DFT results

Formula, Symmetry, Case, Method, Result
Hg2CoBr6, C2/c, -, r²SCAN+U+rVV10, energy above hull 51 meV/atom; density 5.64 g/cm³; formation energy with spin-orbit coupling -0.533 eV/atom
Ca2TaIr3, P6_3/mmc, -, r2SCAN meta-GGA, absorption of a small sphere in water (400 to 700 nm) 14 μm²/μm³; absorption of a small sphere in water (700 to 1350 nm) 5.0 μm²/μm³
Ge3As2Te6, R-3m, -, r²SCAN+rVV10, nearest neighbours (As–Te) 2.83 Å; nearest neighbours (Ge–Te) 2.93 Å
KAgB2Cl8, R-3, -, r2SCAN meta-GGA, mean Bader basin volume (K) 22.3 Å³; mean Bader basin volume (Ag) 20.3 Å³; mean Bader basin volume (B) 2.5 Å³; mean Bader basin volume (Cl) 29.0 Å³
Ba2Y2CuPtO8, Pnma, -, r2SCAN meta-GGA, electron mass (along b) 13 m_e
Fe2AlGe, P4/mmm, -, r2SCAN meta-GGA, log moment slope with log volume 2.48; hydrostatic bulk modulus 109 GPa
theta-Fe4Al13, C2/m, -, r2SCAN meta-GGA, bulk modulus 127 GPa
Mo2Ni5Ir2, P-1, -, r2SCAN meta-GGA, absorption of a small sphere in water (400 to 700 nm) 7.7 μm²/μm³; absorption of a small sphere in water (700 to 1350 nm) 2.9 μm²/μm³
Ba3BiTe, P2_1/m, -, r²SCAN+rVV10, elastic constant (C11) 35.6 GPa; elastic constant (C12) 21.4 GPa; elastic constant (C13) 10.1 GPa; elastic constant (C22) 48.3 GPa; elastic constant (C23) 9.6 GPa; elastic constant (C33) 37.5 GPa
BaSrAuZn, F-43m, 197Au Mössbauer effect, r2SCAN meta-GGA, quadrupole splitting (Au) 0.00 mm/s
Rb2Y2PtO6, C2/m, -, r2SCAN meta-GGA, nearest neighbours (Pt–O) 2.08 Å; nearest neighbours (Y–O) 2.27 Å; nearest neighbours (Rb–O) 2.84 Å
CrMnCoGa, Imm2, -, r2SCAN meta-GGA, net magnetic moment 0.0 μB per atom